Calculated properties

1. AuCuIn2Se4 (space group I-4): CAM-B3LYP volume per atom 26.5 Å^3/atom
2. Zr2CoIr3In2 (space group C222), +1% (010) biaxial strain: r2SCAN density of states within about 0.2 eV of the Fermi energy 0.313 states/eV per atom, elastic strain energy 2.681 meV per atom, mean in-plane stress σ_∥ (positive = tensile) 2.358 GPa
3. BSi2As (space group I-42d), +0.75% (001) biaxial strain: PBEsol lowest ω_opt(Γ) (< 0 if imaginary) 143.6 cm^-1
4. Cu3In2Te2 (space group R-3m): LDA (remark: doubtful: it includes the strain energy of another functional's geometry) formation energy per atom 0.12 eV/atom
5. NaCuC2 (space group P4/mmm), -1% [100] uniaxial strain: r2SCAN elastic strain energy 0.222 meV per atom, uniaxial normal stress (compression negative) -0.419 GPa
6. CrRh2 (space group P63/mmc), -1% (11-20) biaxial strain: PBEsol volume per atom 12.6 Å^3/atom
7. rhombohedral BiFeO3 (space group R3c): r2SCAN maximum site-projected spin moment 3.881 μB [experimental value: ordered moment 3.8 μB (for Fe, approximate)]
8. Zr2AuAg (space group Pmmm): r2SCAN density of states within about 0.2 eV of the Fermi energy 0.994 states/eV per atom, average band velocity magnitude at E_F 4.510 10⁵ m/s, free-carrier plasma energy averaged over all directions 6.233 eV, orientation-averaged ρλ product 7.294 10⁻¹⁶ Ω m²
9. CrP4 (space group Immm): optB88-vdW density of states within about 0.4 eV of the Fermi energy 0.501 states/eV per atom, spin polarization P close to the Fermi level 1.19 %, maximum site-projected spin moment 1.643 μB
10. ZrPtCoAl (space group F-43m): HISS (remark: not the ground state) density of states within about 0.2 eV of the Fermi energy 0.090 states/eV per atom, spin polarization P close to the Fermi level 96.72 %, maximum site-projected spin moment 1.909 μB
11. Zn2CdHgS3Se (space group Pm), +1.2% biaxial strain in the (001) plane: HSE06 computed E_g 1.52 eV
12. ReVS3Te (space group P3m1): r2SCAN+D3(BJ) (remark: without LO-TO splitting) highest-frequency Γ mode without LO–TO splitting 404 cm^-1
13. ordered HgS0.25Se0.5Te0.25 (space group P4/mmm): BLYP volume per atom 27.1 Å^3/atom
14. Na2GaF5 (space group P4/mmm): r2SCAN density ρ 3.060 g/cc, ⟨d_NN⟩ 2.073 Å, cell parameter a 5.528 Å, c-axis length 3.741 Å, average Na-site bond length (10 nearest neighbors) 2.719 Å
15. ZnPb2Se3 (space group P-3m1): PBEsol volume per atom 24.7 Å^3/atom
16. YNiCdSi2 (space group I-4m2): HSE06 stiffness matrix element C33 205.0 GPa, stiffness matrix element C44 71.08 GPa, Poisson's ratio (Hill) 0.265, longitudinal sound speed in the polycrystalline material 5.640 km/s, transverse wave speed c_T in a polycrystalline solid 3.189 km/s, Debye temperature Θ_D from the average sound velocity 409.1 K